Simulation summary

We ran rSCAN on molybdenum (Mo) ((001) biaxial strain, ε = +0.8%) and found that its density of states N(E) averaged over approximately E_F ± 0.2 eV is 0.576 states/eV per atom, its average Fermi velocity is 8.273 10⁵ m/s, its E_strain is 3.595 meV/atom and its average of the two in-plane principal stresses (tension taken as positive) is 4.412 GPa.